Calculated properties

- a-HfO2 with OH coverage of 6.7 nm⁻², C atom (bonded to 3 H and N; one of 2 alike) of intact adsorbed SiH3(NMe2), surface concentration Γ = 0.84 nm⁻²: PBEsol ΔSCF on r2SCAN+rVV10 geometries (remark: its lab check passed, but had no case like this; one small patch, and a learned potential made the glass) core-level C 1s binding energy (from the vacuum level of the adsorbate-free surface, calibrated to one measured line) 290.38 eV
- F- and NH-terminated amorphous Si3N4 (4.3 and 4.3 per nm², respectively), C atom (bonded to H and 2 C; one of 5 alike) of intact adsorbed aniline, surface concentration Γ = 0.86 nm⁻²: HSE06 ΔSCF on r2SCAN+rVV10 geometries (remark: its lab check passed, but had no case like this; one small patch, and a learned potential made the glass; the surface is metastable, as it has a lower form) core-level C 1s binding energy (from the vacuum level of the adsorbate-free surface, calibrated to one measured line) 290.01 eV
- hydroxylated monoclinic ZrO2(-111), with 4.5 bridging OH per nm², C atom (bonded to 2 C and F, and to Zr of the surface) of intact adsorbed hexafluorobutadiene, coverage 0.75 per nm²: r2SCAN ΔSCF on r2SCAN+rVV10 geometries (remark: its lab check passed, but had no case like this) core-level C 1s binding energy (from the vacuum level of the adsorbate-free surface, calibrated to one measured line) 290.51 eV
- clean (10-10) surface of GaN, C atom (in C5HF6O2; bonded to H and 2 C) of reacted hexafluoroacetylacetone (enol) (split into C5HF6O2 (on Ga and N) and H (on N)), surface concentration Γ = 1.01 nm⁻²: HSE06 ΔSCF on r2SCAN+rVV10 geometries (remark: its lab check passed, but had no case like this; other products may be lower) core-level C 1s binding energy (from the vacuum level of the adsorbate-free surface, calibrated to one measured line) 289.41 eV
- (111)-oriented bixbyite In2O3 with a bare surface, C atom (bonded to 3 H and N; C-N 1.46 Å; one of 5 alike) of intact adsorbed HfCp(NMe2)3, surface concentration Γ = 0.56 nm⁻²: HSE06 ΔSCF on r2SCAN+rVV10 geometries (remark: its lab check passed, but had no case like this; at best metastable, as a reacted form is lower) core-level C 1s binding energy (from the vacuum level of the adsorbate-free surface, calibrated to one measured line) 291.10 eV
- fluorinated wurtzite-phase ZnO(10-10) carrying 11.9 F/nm², C atom (bonded to H and 2 C; one of 5 alike) of intact adsorbed aniline, surface concentration Γ = 0.75 nm⁻²: PBEsol ΔSCF on r2SCAN+rVV10 geometries (remark: its lab check passed, but had no case like this; the surface is metastable, as it has a lower form; a bond of the surface opens) core-level C 1s binding energy (from the vacuum level of the adsorbate-free surface, calibrated to one measured line) 290.74 eV
- H/Si(100)-(2×1) (1 ML, one H per dimer atom), C atom (in C5H5; bonded to H and 2 C; one of 4 alike) of the adsorbed product of the step Si-H* + CoCp2 → Si-C5H5* + CoH(C5H5), surface concentration Γ = 0.85 nm⁻²: HSE06 ΔSCF on r2SCAN+rVV10 geometries (remark: the product may have lower forms) core-level C 1s binding energy (from the vacuum level of the adsorbate-free surface, calibrated to one measured line) 288.79 eV
- clean Ru(0001), C atom (bonded to O and Co, and to 2 Ru of the surface) of intact adsorbed Co(CO)3(NO), surface concentration Γ = 0.99 nm⁻²: r2SCAN ΔSCF on r2SCAN+rVV10 geometries (remark: its lab check passed, but had no case like this; partly dissociated, with a bond stretched by over 18%) core-level C 1s binding energy (from the Fermi level, calibrated to one measured line) 285.40 eV
- clean (110) surface of RuAl, C atom (bonded to O and 2 C) of intact adsorbed phenol, surface concentration Γ = 1.00 nm⁻²: PBEsol ΔSCF on r2SCAN+rVV10 geometries (remark: its lab check passed, but had no case like this) core-level C 1s binding energy (from the Fermi level, calibrated to one measured line) 285.87 eV
- bare diamond(100), with symmetric dimers (2×1), surface C atom (bonded to H and 3 C; 0.1 Å above the adsorbate-free surface's top heavy atom) beside reacted EtSH (split into C2H5S (on C) and H (on C)), coverage 0.99 per nm²: HSE06 ΔSCF on r2SCAN+rVV10 geometries (remark: its lab check passed, but had no case like this; other products may be lower) core-level C 1s binding energy (from the vacuum level of the adsorbate-free surface, calibrated to one measured line) 290.52 eV, core-level C 1s binding-energy shift (relative to the substrate's own line) -0.48 eV
- bare, distorted (100) surface of cubic TaN, C atom (bonded to 3 H and Ga, and to Ta of the surface; one of 2 alike) of intact adsorbed GaMe3, surface concentration Γ = 0.65 nm⁻²: PBEsol ΔSCF on r2SCAN+rVV10 geometries (remark: its lab check passed, but had no case like this; the thin slab distorts; the surface is metastable, as it has a lower form; the slab is probably too thin, so it may be 0.4 eV off) core-level C 1s binding energy (from the Fermi level, calibrated to one measured line) 284.75 eV
- hydroxylated α-Al2O3(1-102) substrate with 4.1 × 10¹⁴ terminal and 4.1 × 10¹⁴ bridging OH groups per cm², C atom (bonded to H, N and C; one of 2 alike) of intact adsorbed pyridine, surface concentration Γ = 0.82 nm⁻²: r2SCAN ΔSCF on r2SCAN+rVV10 geometries core-level C 1s binding energy (from the vacuum level of the adsorbate-free surface, calibrated to one measured line) 290.71 eV
- bare Al(111), C atom (in C2H6N; bonded to 3 H and N; one of 2 alike) of reacted Sn(NMe2)4 (split into C6H18N3Sn (on Al) and C2H6N (on Al)), coverage 0.91 per nm²: RPBE ΔSCF on r2SCAN+rVV10 geometries (remark: its lab check passed, but had no case like this; other products may be lower) core-level C 1s binding energy (from the Fermi level, calibrated to one measured line) 285.43 eV
- clean Pd(111), C atom (in C6H18N3Ti; bonded to 3 H and N; one of 6 alike) of the adsorbed product of the step Ti(NMe2)4 → Ti(NMe2)3* + NMe2*, surface concentration Γ = 0.95 nm⁻²: r2SCAN ΔSCF on r2SCAN+rVV10 geometries (remark: its lab check passed, but had no case like this; the product may have lower forms) core-level C 1s binding energy (from the Fermi level, calibrated to one measured line) 285.29 eV
- Cl/Si0.5Ge0.5(100)-(2×1) with two Cl per dimer, one on each atom, C atom (in C2H5; bonded to 2 H and C, and to Ge of the surface) of reacted GaEt3 (split into C4H10ClGa (with Cl from the slab, on Cl) and C2H5 (on Ge)), surface concentration Γ = 0.82 nm⁻²: HSE06 ΔSCF on r2SCAN+rVV10 geometries (remark: its lab check passed, but had no case like this; one random arrangement of the alloy; other products may be lower) core-level C 1s binding energy (from the vacuum level of the adsorbate-free surface, calibrated to one measured line) 289.52 eV
- a-SiO2 with F coverage of 4.1 nm⁻², C atom (bonded to 2 H, C and P) of intact adsorbed BuPO3H2, surface concentration Γ = 0.69 nm⁻²: HSE06 ΔSCF on r2SCAN+rVV10 geometries (remark: its lab check passed, but had no case like this; one small patch, and a learned potential made the glass; the surface is metastable, as it has a lower form) core-level C 1s binding energy (from the vacuum level of the adsorbate-free surface, calibrated to one measured line) 291.85 eV
- bare, unpassivated (101) surface of the anatase polymorph of TiO2, C atom (in C9H21O3Ti; bonded to 3 H and C; one of 6 alike) of the adsorbed product of the step Ti(OiPr)4 → Ti(OiPr)3* + OiPr*, surface concentration Γ = 0.86 nm⁻²: PBEsol ΔSCF on r2SCAN+rVV10 geometries (remark: its lab check passed, but had no case like this; the product may have lower forms) core-level C 1s binding energy (from the vacuum level of the adsorbate-free surface, calibrated to one measured line) 290.28 eV
- bare Ir(111), C atom (in C2H5N; bonded to 2 H and N, and to Ir of the surface) of the adsorbed product of the step NMe2* → MeN=CH2* + H* (earlier: NMe2 is adsorbed alone), coverage 0.98 per nm²: PBEsol ΔSCF on r2SCAN+rVV10 geometries (remark: its lab check passed, but had no case like this; the product may have lower forms) core-level C 1s binding energy (from the Fermi level, calibrated to one measured line) 284.16 eV
- clean W(110), C atom (bonded to H and 2 C, and to 2 W of the surface; one of 3 alike) of intact adsorbed (benzene)(1,3-cyclohexadiene)ruthenium, surface concentration Γ = 0.88 nm⁻²: r2SCAN ΔSCF on r2SCAN+rVV10 geometries (remark: its lab check passed, but had no case like this; partly dissociated, with a bond stretched by over 18%) core-level C 1s binding energy (from the Fermi level, calibrated to one measured line) 284.32 eV
- clean Mo(110), C atom (bonded to 2 H, N and C, and to Mo of the surface) of intact adsorbed Hf(NEt2)4, surface concentration Γ = 0.65 nm⁻²: PBEsol ΔSCF on r2SCAN+rVV10 geometries (remark: its lab check passed, but had no case like this) core-level C 1s binding energy (from the Fermi level, calibrated to one measured line) 285.52 eV
- clean (10-10) surface of AlN, C atom (in C2H5Zn; bonded to 2 H, C and Zn) of the adsorbed product of the step ZnEt2 → ZnEt* + Et*, surface concentration Γ = 1.08 nm⁻²: r2SCAN ΔSCF on r2SCAN+rVV10 geometries (remark: its lab check passed, but had no case like this; the product may have lower forms) core-level C 1s binding energy (from the vacuum level of the adsorbate-free surface, calibrated to one measured line) 289.21 eV
- a-Ta2O5 with OH coverage of 4.7 nm⁻², C atom (in C12H29N3Ta; bonded to N and 3 C) of the adsorbed product of the step O-H* + Ta(NtBu)(NEt2)3 → O-Ta(NtBu)(NEt2)2* + HNEt2, surface concentration Γ = 0.79 nm⁻²: PBEsol ΔSCF on r2SCAN+rVV10 geometries (remark: its lab check passed, but had no case like this; one small patch, and a learned potential made the glass; the surface is metastable, as it has a lower form; the product may have lower forms) core-level C 1s binding energy (from the vacuum level of the adsorbate-free surface, calibrated to one measured line) 289.95 eV
- clean Cu(110), C atom (in C2H5Zn; bonded to 2 H, C and Zn) of the adsorbed product of the step ZnEt2 → ZnEt* + Et*, surface concentration Γ = 0.93 nm⁻²: PBEsol ΔSCF on r2SCAN+rVV10 geometries (remark: its lab check passed, but had no case like this; the product may have lower forms) core-level C 1s binding energy (from the Fermi level, calibrated to one measured line) 283.12 eV
- clean Co(0001), C atom (bonded to 2 H, N and C) of intact adsorbed BuNH2, surface concentration Γ = 1.19 nm⁻²: RPBE ΔSCF on r2SCAN+rVV10 geometries (remark: its lab check passed, but had no case like this; the hole is probably overscreened in this small cell) core-level C 1s binding energy (from the Fermi level, calibrated to one measured line) 285.97 eV